First-principles data

| Compound | Case | Functional | Remark | Smallest bond length d(Ga–O) [Å] | Distance from Ga to its farthest bonded O neighbor [Å] | Ga–O bond length to the adsorbate [Å] |
|---|---|---|---|---|---|---|
| clean β-Ga₂O₃(010) surface | surface Ga atom (bonded to 3 O, and to O of the adsorbate; 0.1 Å above the adsorbate-free surface's top heavy atom) beside intact adsorbed hexafluoroacetylacetone (enol), coverage 0.73 per nm² | r2SCAN+rVV10 | the surface is metastable, as it has a lower form; at best metastable, as a reacted form is lower; a bond of the surface opens | 1.81 | 1.93 | 1.85 |